Computed values

formula, case, functional, remark, calculated band-gap energy [eV], observed
rock-salt NiO, -0.8% biaxial strain in the (001) plane, DFT-LDA, not the ground state, 0.00, "unstrained NiO (NaCl type, Fm-3m): band gap 4.0 eV (approximate experimental value)"